Simulation summary

Calculations on the (100) surface of Ag₂AlBSe₄ (I4̄, tetragonal) (8.6-Å-thick slab) with mBEEF yield a valence band maximum below the vacuum level of 5.84 eV.
Calculations on the (010) surface of CdMg₅S₆ (C2/m, monoclinic) (11.1-Å-thick slab) with r2SCAN+rVV10+SOC yield a valence band maximum below the vacuum level of 5.23 eV.
With HSE06+D3, we obtain for a sheet of SnZnS2 (Cm) (1 layer) (remark: doubtful) a valence band maximum below the vacuum level of 6.38 eV.
With HSE06, we obtain for the (010) surface of FKSe₂Zr (P2₁/m, monoclinic) (5.7-Å-thick slab) a valence band maximum below the vacuum level of 5.26 eV.
Calculations on a sheet of SSb₂SeTe (Cm, monoclinic) (layer count 1) with HSE06+D3 (remark: doubtful) yield a valence band maximum below the vacuum level of 5.75 eV.
Calculations on the (100) surface of BaCa₂OSb₂Sr (I4mm, tetragonal) (9.6-Å-thick slab) with GGA-PBEsol yield a valence band maximum below the vacuum level of 2.57 eV.
With r²SCAN, we obtain for the (112̄0) surface of HKNaP (P3m1, trigonal) (12.4-Å-thick slab) a valence band maximum below the vacuum level of 2.86 eV.
Calculations on the (112̄0) surface of Bi₂CaO₆ (P3̄1m, trigonal) (11.1-Å-thick slab) with HISS yield a valence band maximum below the vacuum level of 9.01 eV.
Calculations on the (001) surface of hafnium disulfide (Fd3̄m, cubic) (5.1-Å-thick slab) with GGA-PBEsol yield a valence band maximum below the vacuum level of 5.96 eV.
With LDA, we obtain for the (110) surface of BaKSb (F4̄3m, cubic) (17.3-Å-thick slab) a valence band maximum below the vacuum level of 3.25 eV.
Calculations on the (110) surface of In2SnBr2I2 (C2/m) (12.4 Å film) with rMS-RPBEl yield a valence band maximum below the vacuum level of 5.40 eV.
With HSE06, we obtain for the (010) surface of silver gallium telluride (P2₁/c, monoclinic) (12.2-Å-thick slab) a valence band maximum below the vacuum level of 5.70 eV.